Task: estimate the r2SCAN result for the (011) surface of CuCrHfS4 (Imma) (ending in half a plane of Cr over Cu).
Answer: moment within spheres of topmost atoms (Cr) 3.03 μB

Task: estimate the r2SCAN result for the (001) face of Yb₂Cr₂C₃ (C2/m, No. 12) (outermost layer Yb, subsurface C).
Answer: moment within spheres of topmost atoms (Cr) 0.54 μB

Task: estimate the r2SCAN result for the (110) face of CuFeSe₂ (P4̄2m, No. 111) (outermost layer a half-occupied layer of FeSe, subsurface CuSe).
Answer: moment within spheres of topmost atoms (Fe) 3.39 μB

Task: estimate the r2SCAN result for the (101) face of LaMn₂Si₂B (P4/mmm, No. 123) (outermost layer a half-occupied layer of MnB, subsurface Si).
Answer: moment within spheres of topmost atoms (Mn) 3.07 μB

Task: estimate the r2SCAN result for the (001) face of EuPdCd (Pnma, No. 62) (outermost layer Eu, subsurface Pd).
Answer: moment within spheres of topmost atoms (Eu) 6.90 μB

Task: estimate the r2SCAN+U+rVV10 result for the (11̄0) face of CoC₈O₄F₄·4H₂O (P1̄, No. 2) (outermost layer H, subsurface OH, a half-occupied layer of O, H and F).
Answer: moment within spheres of topmost atoms (Co) 2.64 μB

Task: estimate the r2SCAN result for the (021) surface of Fe6Ge5 (C2/m) (ending in Ge (out of 3 Ge) over 2 Ge (out of 3 Ge) and 2 Fe).
Answer: moment within spheres of topmost atoms (Fe) 2.70 μB

Q: What does r2SCAN+rVV10 give for the (111) face of ZnCr₂Te₄ (Fd3̄m, No. 227) (outermost layer a half-occupied layer of Cr, subsurface Zn)?
A: The moment within spheres of topmost atoms (Cr) is 3.82 μB.

Q: What does r2SCAN give for the (101̄2) face of EuAgP (P6₃/mmc, No. 194) (outermost layer AgP, subsurface 2 Eu)?
A: The moment within spheres of topmost atoms (Eu) is 6.84 μB.

Q: What does r2SCAN+U give for the (100) face of CoSb₂O₆ (P4₂/mnm, No. 136) (outermost layer 3 O, subsurface CoSb₂)?
A: The moment within spheres of topmost atoms (Co) is 2.58 μB.

Q: What does r2SCAN+U give for the (111) face of TiWO₄ (Cmmm, No. 65) (outermost layer 2 O, subsurface TiW)?
A: The moment within spheres of topmost atoms (W) is 0.67 μB.

Task: estimate the r2SCAN+U result for the (010) surface of Co2(SeO3)F2 (Pnma) (ending in F over Co).
Answer: moment within spheres of topmost atoms (Co) 2.55 μB